With PET-OMAD-S (machine-learned potential), we obtain for HfZrPtTe5S in Cm, No. 8 (remark: doubtful: it includes the strain energy of another functional's geometry) a HfZrPtS6–HfZrPtTe6 mixing energy (Cm endmembers as reference) of 26.59 meV per atom.